Calculated properties

r2SCAN meta-GGA run on Sc2NiAs, (010)-cut slab, ≈9-Å-thick layer with the outermost Ni substituted by Pt, indices in the ordered crystal's lattice basis finished: electronic density of states near the Fermi level (within about 0.2 eV) = 0.457 states/eV per atom, spin polarization around the Fermi energy = -5.61 %, maximum spin magnetic moment on a single atom = 0.198 μ_B
TM run on tetragonal MgLaAgSi2 [I-4m2, #119] finished: electronic density of states near the Fermi level (within about 0.2 eV) = 0.475 states/eV per atom
r2SCAN+SOC run on orthorhombic AuCu2Zn [Pmmm, #47], (110) face, film 17.4 angstroms in thickness finished: electronic density of states near the Fermi level (within about 0.2 eV) = 0.289 states/eV per atom
GGA-PBEsol run on Fe4CoSi, (101)-cut slab, ≈11-Å-thick layer with the outermost Fe substituted by Ni, indices in the ordered crystal's lattice basis finished: electronic density of states near the Fermi level (within about 0.2 eV) = 0.889 states/eV per atom, spin polarization around the Fermi energy = -37.27 %, maximum spin magnetic moment on a single atom = 2.650 μ_B
TM run on NbIr2Cu, (100)-cut slab, thickness ≈ 8 Å, indexed as {110} in the underlying tetragonal cell finished: electronic density of states near the Fermi level (within about 0.2 eV) = 0.859 states/eV per atom
HSE06 hybrid DFT run on hexagonal Co3PdNi2 [P-6m2, #187], (11-20) face, film 3.8 angstroms in thickness finished: electronic density of states near the Fermi level (within about 0.2 eV) = 0.215 states/eV per atom, spin polarization around the Fermi energy = 17.32 %, maximum spin magnetic moment on a single atom = 2.289 μ_B
DFT-LDA run on tetragonal Sc3AgIn2 [P4/mmm, #123], (110) face, film 4.7 angstroms in thickness finished: electronic density of states near the Fermi level (within about 0.2 eV) = 1.369 states/eV per atom
HSE06 hybrid DFT run on V3Cr3Ge2 [R32], (10-10) surface, 7.5 Å film finished: electronic density of states near the Fermi level (within about 0.2 eV) = 0.434 states/eV per atom